Computed values

When Ga2Si2O7 in C2/m is calculated with HSE06 hybrid DFT, the E_f is -2.4 eV atom⁻¹.

We ran HSEsol on the TiHf2NbC4(11-20) surface in R3m (8.0-Å-thick slab) (remark: doubtful: it includes the strain energy of another functional's geometry) and found that its surface energy is 3.9 J/m².

We ran PET-OMat-S (machine-learned potential) on a neutral B interstitial in Ta7Cr in R-3m (32-atom cell, Cr-rich) and found that its defect formation enthalpy ΔH_f is -0.4 eV.

When a two-dimensional (2D) nanosheet of ZrV2SnSe8 in C2 (1 monolayer) is calculated with r2SCAN+D3(BJ), the magnetic moment is 0.2 μB per atom.

We ran vdW-DF3-opt1 on the Cu8Ge(100) surface in I4/mmm (7.6-Å-thick slab) (remark: doubtful: it includes the strain energy of another functional's geometry) and found that its surface energy is 1.7 J/m².

We ran r2SCAN meta-GGA on the YNiAl2(100) surface in Cmmm (10.4-Å-thick slab) and found that its WF is 4.2 eV.

We ran r2SCAN meta-GGA on NdRu2Ge2 in I4/mmm and found that its mean atomic volume is 18 Å³ per atom.

We ran r2SCAN meta-GGA on a neutral La vacancy in Ca3La2 in R-3m (35-atom cell) and found that its density of electronic states g(E) within roughly 0.4 eV on either side of the Fermi level is 1.302 states/eV per atom.

We ran DFT (PBEsol) on NbVB in I4/mmm and found that its mean atomic volume is 12 Å³ per atom.

When Bi substituting for Te (site 5 of 7) in MgCd5HgTe7 in P1 (1 in 14) is calculated with r2SCAN meta-GGA, the substitutional energy is 2.1 eV.

When US2Cl2 in R-3m is calculated with HSE06+D3(BJ), the mean atomic volume is 26 Å³ per atom.

We ran r2SCAN meta-GGA on a neutral missing Au atom (v(Au)) in BaAu2In in R-3m (vs. pure elements, 32 atoms/cell) and found that its defect formation enthalpy ΔH_f is 0.7 eV.